DFT results

compound & symmetry & functional & result \\
\hline
C$_{13}$H$_{13}$NO$_2$ & P2$_1$ & r2SCAN with spin–orbit coupling & spin splitting of the valence band 0.00 meV; spin-orbit-induced spin splitting in the conduction band 0.00 meV \\
sodium barium molybdenum nitride (NaBaMoN$_3$) & C2/c & r2SCAN with spin–orbit coupling & spin splitting of the valence band 0.00 meV; linear-in-k valence-band spin-splitting parameter 0.00 eV Å; spin-orbit-induced spin splitting in the conduction band 0.00 meV; conduction-band spin-splitting coefficient α 0.00 eV Å \\
rubidium silver scandium bromide (RbAgScBr$_5$) & C2/c & r2SCAN with spin–orbit coupling & spin splitting of the valence band 0.00 meV; linear-in-k valence-band spin-splitting parameter 0.00 eV Å; spin-orbit-induced spin splitting in the conduction band 0.00 meV; conduction-band spin-splitting coefficient α 0.00 eV Å \\
C26H18I2N2Pd & P-1 & r2SCAN with spin–orbit coupling & spin splitting of the valence band 0.00 meV; linear-in-k valence-band spin-splitting parameter 0.00 eV Å; spin-orbit-induced spin splitting in the conduction band 0.00 meV; conduction-band spin-splitting coefficient α 0.00 eV Å \\
Sn$_3$As$_2$S$_6$ & P$\bar{3}$ & r2SCAN with spin–orbit coupling & spin splitting of the valence band 0.00 meV; linear-in-k valence-band spin-splitting parameter 0.00 eV Å; spin-orbit-induced spin splitting in the conduction band 0.00 meV; conduction-band spin-splitting coefficient α 0.00 eV Å \\
cesium barium gold hydride (CsBaAu$_3$H$_6$) & R3 & r2SCAN with spin–orbit coupling & spin splitting of the valence band 160 meV; spin-orbit-induced spin splitting in the conduction band 20 meV; conduction-band spin-splitting coefficient α 0.27 eV Å \\
PbCeWO6 & P-31c & r2SCAN with spin–orbit coupling & spin splitting of the valence band 0.00 meV; linear-in-k valence-band spin-splitting parameter 0.00 eV Å; spin-orbit-induced spin splitting in the conduction band 0.00 meV; conduction-band spin-splitting coefficient α 0.00 eV Å \\
lithium beryllium bromide (LiBeBr$_3$) & P2$_1$/m & r2SCAN with spin–orbit coupling & spin splitting of the valence band 0.00 meV; linear-in-k valence-band spin-splitting parameter 0.00 eV Å; spin-orbit-induced spin splitting in the conduction band 0.00 meV; conduction-band spin-splitting coefficient α 0.00 eV Å \\
C$_{11}$H$_{13}$Cl$_2$N$_3$OPt & P$\bar{1}$ & r2SCAN with spin–orbit coupling & spin splitting of the valence band 0.00 meV; linear-in-k valence-band spin-splitting parameter 0.00 eV Å; spin-orbit-induced spin splitting in the conduction band 0.00 meV; conduction-band spin-splitting coefficient α 0.00 eV Å \\
MoSe$_3$SBr & P$\bar{1}$ & r2SCAN with spin–orbit coupling & spin splitting of the valence band 0.00 meV; linear-in-k valence-band spin-splitting parameter 0.00 eV Å; spin-orbit-induced spin splitting in the conduction band 0.00 meV; conduction-band spin-splitting coefficient α 0.00 eV Å \\
silver gallium telluride (AgGa$_5$Te$_8$) & P$\bar{4}$2m & r2SCAN with spin–orbit coupling & spin splitting of the valence band 0.00 meV; linear-in-k valence-band spin-splitting parameter 0.28 eV Å; spin-orbit-induced spin splitting in the conduction band 25 meV; conduction-band spin-splitting coefficient α 0.56 eV Å \\
francium potassium iodide (FrK$_5$I$_6$) & C2/m & r2SCAN with spin–orbit coupling & spin splitting of the valence band 0.00 meV; linear-in-k valence-band spin-splitting parameter 0.00 eV Å; spin-orbit-induced spin splitting in the conduction band 0.00 meV; conduction-band spin-splitting coefficient α 0.00 eV Å \\
rubidium copper tantalum sulfide (Rb$_2$CuTaS$_4$) & Fddd & r2SCAN with spin–orbit coupling & spin splitting of the valence band 0.00 meV; linear-in-k valence-band spin-splitting parameter 0.00 eV Å; spin-orbit-induced spin splitting in the conduction band 0.00 meV; conduction-band spin-splitting coefficient α 0.00 eV Å \\
C$_9$H$_{20}$N$_2$O$_4$ & Cmc2$_1$ & r2SCAN with spin–orbit coupling & spin splitting of the valence band 0.00 meV; spin-orbit-induced spin splitting in the conduction band 0.00 meV \\
C$_8$H$_{11}$Cl$_2$N$_3$O$_4$ & P$\bar{1}$ & r2SCAN with spin–orbit coupling & spin splitting of the valence band 0.00 meV; linear-in-k valence-band spin-splitting parameter 0.00 eV Å; spin-orbit-induced spin splitting in the conduction band 0.00 meV; conduction-band spin-splitting coefficient α 0.00 eV Å \\
CeP2S6 & P42/m & r2SCAN with spin–orbit coupling & spin splitting of the valence band 0.00 meV; linear-in-k valence-band spin-splitting parameter 0.00 eV Å; spin-orbit-induced spin splitting in the conduction band 0.00 meV; conduction-band spin-splitting coefficient α 0.00 eV Å \\